DFT results

Formula & Space group & System & Method & Strain component in the direction normal to (0001) [%] \\
\hline
ilmenite-type calcium tin oxide & - & under biaxial strain of -2% in the (0001) plane & r²SCAN & 1.826 \\
4H-tin(IV) sulfide & P6$_3$mc & under biaxial strain of +3% in the (0001) plane & r2SCAN+D3(BJ) & -2.320 \\
Ge$_4$PbSi$_3$ & R3m & under biaxial strain of -2.25% in the (0001) plane & r²SCAN & 1.265 \\
ZrS2 & R-3m & +1% biaxial strain in the (0001) plane & r2SCAN+D3(BJ) & -0.532 \\
Al$_4$AsP$_2$Sb & R3m & under biaxial strain of +3% in the (0001) plane & r²SCAN & -1.384 \\
10H-zinc(II) sulfide & - & under biaxial strain of -2.4% in the (0001) plane & r²SCAN & 1.526 \\
ordered WSe$_{1.5}$Te$_{0.5}$ & P3m1 & under biaxial strain of -1.5% in the (0001) plane & r2SCAN+rVV10 & 0.710 \\
WSTe & R3m & -1% biaxial strain in the (0001) plane & r2SCAN+D3(BJ) & 0.508 \\
La2GaAl2Ge & P-6m2 & -0.5% biaxial strain in the (0001) plane & r²SCAN & 0.376 \\
SnGe3C2 & P3m1 & -1.6% biaxial strain in the (0001) plane & r²SCAN & 0.627 \\
magnesium cadmium mercury telluride Mg$_2$Cd$_2$HgTe$_5$ & R3m & under biaxial strain of -1.2% in the (0001) plane & HSE & 0.954 \\
Al$_3$CuGaInO$_8$ & R3m & under biaxial strain of -1.5% in the (0001) plane & HSE & 1.059 \\
MgS$_4$Se$_2$Zn$_5$ & P3m1 & under biaxial strain of -1% in the (0001) plane & r²SCAN & 0.616 \\
hexagonal magnesium boronitride & - & under biaxial strain of +1.5% in the (0001) plane & HSE & -0.700 \\
lithium radium antimonide Li$_4$RaSb$_2$ & R-3m & under biaxial strain of +0.5% in the (0001) plane & HSE & -0.131 \\
ordered Ga$_{0.5}$Al$_{0.5}$As & P3m1 & under biaxial strain of +1.5% in the (0001) plane & r²SCAN & -0.559 \\
AsGe$_2$Ti$_3$Zr$_3$ & P-62m & under biaxial strain of +2% in the (0001) plane & r²SCAN & -1.993 \\
Mo$_2$CrMn$_3$ intermetallic & R-3m & under biaxial strain of -0.5% in the (0001) plane & r²SCAN & 0.489 \\
3R-niobium(IV) selenide & - & under biaxial strain of +1% in the (0001) plane & r2SCAN+D3(BJ) & -0.443 \\
lead tin sulfide PbSnS$_2$ & R-3m & under biaxial strain of +1% in the (0001) plane & r²SCAN & -1.109 \\
Mg2Co3Ga & R-3m & +2% biaxial strain in the (0001) plane & r²SCAN & -0.746 \\
Ga7AlN5As3 & P3m1 & -1.5% biaxial strain in the (0001) plane & GGA-PBEsol & 0.832 \\
SnGe2C & R3m & +2% biaxial strain in the (0001) plane & r²SCAN & -0.596 \\
Al$_4$As$_4$InP & R3m & under biaxial strain of +1% in the (0001) plane & r²SCAN & -0.494 \\
strontium titanium aluminum oxide Sr$_3$TiAl$_2$O$_9$ & P-3m1 & under biaxial strain of -1% in the (0001) plane & r²SCAN & 0.641 \\
nickel cobalt oxide NiCoO$_2$ & R-3m & under biaxial strain of +3.6% in the (0001) plane & r²SCAN & -1.701 \\
Ta2TiCo9 & P-3m1 & -1.5% biaxial strain in the (0001) plane & r²SCAN & 0.777 \\
N$_2$SeZr$_2$ & P6$_3$/mmc & under biaxial strain of -0.5% in the (0001) plane & HSE & 0.353 \\
ordered GaSe$_{0.75}$S$_{0.25}$ & P6$_3$mc & under biaxial strain of +2.4% in the (0001) plane & r2SCAN+D3(BJ) & -1.418 \\
Ba4N2HBr & R-3m & -1.5% biaxial strain in the (0001) plane & r²SCAN & 1.043 \\
Ca3Sb2S4Te2 & R-3m & -0.75% biaxial strain in the (0001) plane & r2SCAN+D3(BJ) & 0.623 \\
hafnium platinum sulfide HfPt$_3$S$_8$ & P-3m1 & under biaxial strain of -1.5% in the (0001) plane & r2SCAN+D3(BJ) & 2.210 \\